First-principles data

Task: estimate the rev-vdW-DF2 result for the band of the symmetric Si-C stretch of CH3 bonded to Si (one mode per cell) on amorphous SiO2 with 4.1 Si-CH3 per nm² (1.5 nm² cell) (remark: such values missed their lab check in r2SCAN+rVV10; one small patch, and a learned potential made the glass; less sure, as it couples to atoms that were held).
Answer: harmonic wavenumber 673 cm-1